First-principles data

Task: estimate the optB88-vdW//rev-vdW-DF2 result for the reaction Ir(CH2CHCHCH2)(Cp)* + O* → Ir(cyclo[CCHCHCHCH])(CH2CHCHCH2)* + OH* on Ir(211) precovered with 7.7 O per nm² (periodic surface cell of 1.82 square nanometres) (remark: the same calculation in rev-vdW-DF2 missed its lab check on clean surfaces' barriers).
Answer: transition-state energy relative to the separately adsorbed reactants 0.99 eV